First-principles data

| crystal | symmetry | case | theory | Fermi surface complexity factor at an electron concentration of 10²¹ cm⁻³ and 300 K | n-type PF_best/PF_worst at 300 K and the optimal doping for the best axis | hole complexity factor at 300 K and p = 10²¹ cm⁻³ | p-type power factor anisotropy at 300 K (best-axis peak over worst-axis value at the same doping) |
|---|---|---|---|---|---|---|---|
| NaSbTe2 | R-3m | temperature: 300, doping: 21 | r²SCAN | 1.3 | 1.0 | 10.8 | 2.9 |